DFT results

| compound | case | method | remark | result |
|---|---|---|---|---|
| oxidation by aqueous ClO⁻ of the Si-Si bond at a (100)-like Si(OH)F-Si edge site of the H-terminated Si10 cage model of silicon | reactants plus 3 explicit H2O, etchant conc. 1 M, multistep oxidative route | ωB97M-V/SMD//B3LYP-D4 | this method missed its lab check; rough, as its top isn't a saddle; only the oxidant's O transfer was searched, and its Cl transfer may be much faster | ΔG‡ at 25 °C (maximum rise in G from the reactants or any prior minimum) 21.6 kJ mol⁻¹; log10 of the per-bond transition state theory rate in s⁻¹ at 25 °C in 1 M etchant 9.0; decimal logarithm of the second-order Eyring rate coefficient per bond in dm³ mol⁻¹ s⁻¹ at 25 °C and infinite dilution 9.0 |
| Ge-Ge bond cleavage by F⁻ in the germanium cluster model Ge(GeH3)(OH)2-GeH3 in water | 6 additional explicit H₂O, etchant at 1 mol L⁻¹, alternative pathway (direct, no adduct) rather than the lowest found | ωB97M-V/SMD//B3LYP-D4 | this method missed its lab check; ωB97M-V's barriers for Ge and SiGe are far above those from measured etch rates | ΔG‡ at 25 °C (maximum rise in G from the reactants or any prior minimum) 105.7 kJ mol⁻¹ |
| the aqueous cleavage of the Si-Si bond of SiH3-SiH3 (a cluster model of silicon) by HF2⁻ | 1 further explicit water, etchant at 1 mol/L, associative path | ωB97M-V/SMD//B3LYP-D4 | this method missed its lab check; with so few waters the barrier may be far off | ΔG‡ at 25 °C (maximum rise in G from the reactants or any prior minimum) 95.1 kJ mol⁻¹; log10 of the per-bond transition state theory rate in s⁻¹ at 25 °C in 1 M etchant -3.9; decimal logarithm of the second-order Eyring rate coefficient per bond in dm³ mol⁻¹ s⁻¹ at 25 °C and infinite dilution -3.9 |
| reaction SiF3-Si(OH)3 + HF2⁻ (Si-Si cleavage, aqueous, Si cluster model) | 3 added explicit waters, c(etchant) = 1 mol/L, along the associative path | LC-ωPBE-D3(BJ)/SMD//B3LYP-D4 | this method missed its lab check | ΔG‡ at 25 °C (maximum rise in G from the reactants or any prior minimum) 81.1 kJ mol⁻¹; log10 of the per-bond transition state theory rate in s⁻¹ at 25 °C in 1 M etchant -1.4 |
| hydrolysis of the Si–O bond in the SiO2 cluster model Si(OH)2F-OSi(OH)3 by H2O in aqueous solution | associative mechanism, in pure water, 2 extra water molecules treated explicitly | ωB97M-V/C-PCM//B3LYP-D4 | this method missed its lab check | ΔG‡ at 25 °C (maximum rise in G from the reactants or any prior minimum) 61.6 kJ mol⁻¹; log10(k_Eyring/s⁻¹) per bond at 25 °C in pure water 2.0 |
| oxidative attack of H2O2 together with HF on the Si–Si bond of the silicon model cluster SiH(OH)2-SiH3 in water | stepwise oxidation by 1 molar preassociated etchant with 3 added explicit waters | LC-ωPBE-D3(BJ)/SMD//B3LYP-D4 | this method missed its lab check | ΔG‡ at 25 °C (maximum rise in G from the reactants or any prior minimum) 107.9 kJ mol⁻¹; log10(k_Eyring/s⁻¹) per bond at 25 °C with 1 mol/L pre-associated etchant -6.1 |
| the aqueous oxidation of the Si-Si bond of SiHF-Si on an edge of a ten-atom cage cut from silicon and capped with H, as on a (100) face (a cluster model of silicon) by H2O2 with HF | 3 further explicit waters, etchant at 1 mol/L, its parts already together, multistep oxidation | r²SCAN-D4/SMD//B3LYP-D4 | this method missed its lab check | ΔG‡ at 25 °C (maximum rise in G from the reactants or any prior minimum) 45.2 kJ mol⁻¹; log10(k_Eyring/s⁻¹) per bond at 25 °C with 1 mol/L pre-associated etchant 4.9 |
| Si-O bond-breaking step in the wet etch of Si(OSiH3)(CH3)2-OSiH3 (low-k organosilicate glass cluster model) by aqueous F⁻ with NH4⁺ | 3 extra explicit H2O, [preassociated etchant] = 1 M, associative mechanism | PBE0-D3(BJ)/SMD//B3LYP-D4 | this method missed its lab check | ΔG‡ at 25 °C (maximum rise in G from the reactants or any prior minimum) 80.8 kJ mol⁻¹; log10(k_Eyring/s⁻¹) per bond at 25 °C with 1 mol/L pre-associated etchant -1.4 |
| aqueous-phase reaction SiF3-Si(SiH3)(GeH3)2 + HF2⁻ (Si–Si cleavage, SiGe cluster model) | 3 added explicit waters, c(etchant) = 1 mol/L, along the associative path | LC-ωPBE-D3(BJ)/SMD//B3LYP-D4 | this method missed its lab check; a lower path may exist | ΔG‡ at 25 °C (maximum rise in G from the reactants or any prior minimum) 58.1 kJ mol⁻¹; log10 of the per-bond transition state theory rate in s⁻¹ at 25 °C in 1 M etchant 2.6 |
| oxidation of Si(OSiH3)2(OH)-CH3 (a cluster model of low-k organosilicate glass, OSG) at the Si-C bond by H2O2 in the presence of F⁻ in water | stepwise oxidation by 1 molar preassociated etchant with 3 added explicit waters | ωB97M-V/C-PCM//B3LYP-D4 | this method missed its lab check; probably too high, as this functional overestimates saddles with a long O-O bond | ΔG‡ at 25 °C (maximum rise in G from the reactants or any prior minimum) 160.1 kJ mol⁻¹; log10(k_Eyring/s⁻¹) per bond at 25 °C with 1 mol/L pre-associated etchant -15.2 |
| Si-O scission by HF(aq) in SiF3-OGa(OH)2(H2O) (Ga silicate cluster) | 3 additional explicit water molecules, 1 M etchant, associative pathway, not the lowest path found | ωB97M-V/C-PCM//B3LYP-D4 | this method missed its lab check; the metal has fewer neighbors than in many solids, so may react far more easily than its film; the metal may hold too few waters; forms with a further bridge, which can be much lower, were left out | ΔG‡ at 25 °C (maximum rise in G from the reactants or any prior minimum) 40.7 kJ mol⁻¹ |